DFT results

α-cristobalite SiO2(101) surface with 4.9 single silanol groups/nm², reaction O-Ti(C5H5)(NMe2)2* + NH3 → O-Ti(C5H5)(NH2)(NMe2)* + HNMe2 (co-reactant's ligand exchange; following O-H* + TiCp(NMe2)3 → O-Ti(C5H5)(NMe2)2* + HNMe2; the grafted Ti is bonded to one O of the surface), periodic cell with a 1.63 nm² cross section by r2SCAN+rVV10 (remark: not checked against measurements) → adsorption energy before reaction (negative if bound) -0.76 eV, reaction energy (from the separated reactants to the separated products) 0.23 eV, reaction energy (from the separated reactants to the separated products, at the best site found) -0.06 eV, reaction energy (from the separated reactants to the adsorbed products, before desorption) -0.12 eV, desorption energy of the gaseous product 0.35 eV
bare Ge(100), with buckled dimers (p(2×2)), reaction BCl3 → BCl2* + Cl* (dissociative adsorption), 1.28 nm² cell by rev-vdW-DF2//r2SCAN+rVV10 (remark: not checked against measurements) → adsorption energy before reaction (negative if bound) -0.80 eV, reaction energy (from the separated reactants to the product) -1.03 eV, reaction energy (from the separated reactants to the product, at the best site found) -1.16 eV
Si(100)-(2×1), with one F on each dimer atom, etch step (*Si)2(*SiF)SiF + CF2(g) → (*Si)(*SiF)SiF-CF2-*Si (CF2 inserting into the Si-Si back bond), 1.18 nm² cell by rev-vdW-DF2//r2SCAN+rVV10 (remark: not checked against measurements) → adsorption energy before reaction (negative if bound) -0.25 eV, reaction energy (from the separated reactants to the product) -1.65 eV
β-Si3N4(0001) (NH2: 6.0/nm², NH: 6.0/nm²), reaction N-ZrCl2(NH2)* + NH3 → N-ZrCl(NH2)2* + HCl (co-reactant's ligand exchange; following N-H* + ZrCl4 → N-ZrCl3* + HCl and then N-ZrCl3* + NH3 → N-ZrCl2(NH2)* + HCl; the grafted Zr is bonded to one N and three NH2 of the surface), periodic cell with a 1.50 nm² cross section by r2SCAN+rVV10 (remark: not checked against measurements) → adsorption energy before reaction (negative if bound) -0.51 eV, reaction energy (from the separated reactants to the separated products) 1.35 eV, reaction energy (from the separated reactants to the adsorbed products, before desorption) -0.42 eV, desorption energy of the gaseous product 1.78 eV